{"compound": "LuO6PbSrTa", "space_group": "P21, no. 4", "method": "r2SCAN", "bulk modulus B [GPa]": 125}